With a mean-field microkinetic model on r2SCAN+rVV10//rev-vdW-DF2 (worse than guessing on published processes), we obtain for thermal ALD of RuAl on Al-terminated RuAl(100) using Ru(acac)3 followed by Al(CH3)3 (doses: 10 Pa for 2 s then 100 Pa for 10 s, with 5 s purges, acac: acetylacetonate) (remark: this model missed its lab check; the model has no sink for the precursor's carbon, so any that stays limits growth; saturation is unsure, as dense layers rebuild the surface; the cycles deposit an excess of the co-reactant's metal, with solid Al2O3 favoured; the co-reactant alone keeps depositing its own metal) a net Al growth per cycle (400 °C) of 30 atoms/nm² and a net Ru growth per cycle (400 °C) of 0.00 atoms/nm².
With r2SCAN+rVV10, we obtain for polar orthorhombic (Pca21) Hf0.5Zr0.5O2 with Er on 12.5% of the cation sites and compensating vacancies on 3.12% of the O sites (zero external stress, random alloy modelled by one Hf14Zr14Er4O62 SQS) (remark: not checked against measurements) a mean optical permittivity of 4.74.
Calculations on the reaction [C3H5O]* + MoCl5 → Cl* + [C3H5O]MoCl4* at a full inhibitor layer of acetone (bound by acetone → C3H5O* + ½ H2; 4.6 per nm²) on clean (110) facet of Mo (1.54 nm² surface unit cell) with rev-vdW-DF2//r2SCAN+rVV10 (remark: not checked against measurements; the top may be a constrained point on the way into the layer) yield a transition-state energy (relative to the separated reactants) of -1.13 eV.
With DLPNO-CCSD(T)/CBS//B3LYP-D4 plus ωB97M-V/SMD solvation, we obtain for the wet-etch step in which liquid water breaks the Si-C bond of SiF3-CH2SiH3 (cluster model for SiC or SiCO) (associative pathway in pure water, 3 extra explicit H2O) (remark: this method missed its lab check; the change with temperature is unreliable) a log10 of the Eyring rate per bond in s⁻¹ (80 °C, in pure water) of -12.9 and a log10 of the Eyring rate per bond in s⁻¹ (160 °C, in pure water) of -9.7.